First-principles data

DD-PBE0 on HSE06 geometries predicts that W on Hf's site in HfO2 (Pca21) (charge -3, spin 1/2, about C1 symmetry, nucleus: Hf with 7 O at 2.05 to 2.25 Å, 3.62 Å from the atom with the most spin) (remark: hardly checked against measurements for such a metal; the electron may be partly the host's own; the isotropic part lacks core polarization) has a ¹⁷⁷Hf isotropic hyperfine parameter a$_{iso}$ of 10.5 MHz and a dipolar ¹⁷⁷Hf hyperfine coupling constant T (A∥ = a$_{iso}$ + 2T) of 0.36 MHz.